Simulation summary

With r²SCAN, we obtain for LaCuO3 (P21/c) a [10−1]-direction electron mass of 9.0 mₑ, an electron mass 17° off the [101] direction of 12 mₑ and an electron effective mass along b of 12 mₑ.